Simulation summary

With MACE-MPA-0 (machine-learned potential), we obtain for KMgBO₃ in P6₃/mmc, No. 194 a lowest optical phonon frequency at Γ (imaginary shown as negative) of 113.9 cm⁻¹.